Simulation summary

a Ga vacancy near the interface of Al2O3 on As-terminated In0.5Ga0.5As(001), 5.4 Å into the In0.5Ga0.5As from interface 2, the lower As-terminated (001) face of In0.5Ga0.5As against Al2O3, at a site bonded to 4 As
functional: r2SCAN meta-GGA
remark: one site in one model; a metastable level in HSE06; the defect moves or rebonds away from this site; includes a wider rearrangement of the stack; the same calculation in HSE06 missed its lab check
0/-1 CTL relative to the In0.5Ga0.5As VBM: 0.11 eV